{"formula": "cubic Sc2O3", "sg": "Ia-3", "case": "Mg on Sc's site next to a vacancy of Sc", "xc": "PBE0", "acceptor ionization energy (0/−) [eV]": 1.77}
{"formula": "Sr3BN3", "sg": "P4/mmm", "case": "C_{N} defect, on the 2g position, fractional coordinates 0, 0, 0.34", "xc": "r2SCAN with HSE06 band edges", "acceptor ionization energy (0/−) [eV]": 0.03, "E_CBM - E(0/−) [eV]": 1.30}
{"formula": "α-quartz germanium dioxide", "sg": "P3_121", "case": "F_{O} defect", "xc": "DD-RSH-CAM", "E(+/−) - E_VBM [eV]": 6.09, "E_CBM - E(+/−) [eV]": 2.47}
{"formula": "K2NiF4-type Ca2SiO4", "sg": "I4/mmm", "case": "As on Si's site", "xc": "r2SCAN with HSE06 band edges", "E(+/−) - E_VBM [eV]": 4.06, "E_CBM - E(+/−) [eV]": 2.06}
{"formula": "CaGeO3 wollastonite", "sg": "P-1", "case": "interstitial Ge", "xc": "r2SCAN with HSE06 band edges", "remark": "further charges may be stable", "E(4+/2+) - E_VBM [eV]": 1.44, "E_CBM - E(4+/2+) [eV]": 3.98, "E(2+/0) - E_VBM [eV]": 3.84, "E_CBM - E(2+/0) [eV]": 1.58}
{"formula": "Cu2Ba3Cs2Sb2S10", "sg": "C2/m", "case": "P_{S} defect, Wyckoff 8j, x = 0.06, y = 0.14, z = 0.74", "xc": "r2SCAN+rVV10 with HSE06 band edges", "E(+/0) - E_VBM [eV]": 0.48, "donor ionization energy (+/0) [eV]": 1.93, "acceptor ionization energy (0/−) [eV]": 1.40, "E_CBM - E(0/−) [eV]": 1.01, "E(−/2−) - E_VBM [eV]": 1.56, "E_CBM - E(−/2−) [eV]": 0.85}
{"formula": "rubidium lithium molybdate", "sg": "Cc", "case": "O_{i} defect", "xc": "r2SCAN with HSE06 band edges", "E(+/0) - E_VBM [eV]": 1.14, "donor ionization energy (+/0) [eV]": 5.00, "acceptor ionization energy (0/−) [eV]": 3.79, "E_CBM - E(0/−) [eV]": 2.35, "E(−/2−) - E_VBM [eV]": 4.76, "E_CBM - E(−/2−) [eV]": 1.38}
{"formula": "9R perovskite barium metasilicate", "case": "Al_{Si} defect, 6c (0, 0, 0.38)", "xc": "r2SCAN with HSE06 band edges", "remark": "further charges may be stable; Its formation energy is below zero at every Fermi level, so either the crystal takes up this defect in bulk, or a competing phase that would limit it isn't listed", "acceptor ionization energy (0/−) [eV]": 0.98, "E_CBM - E(0/−) [eV]": 4.33}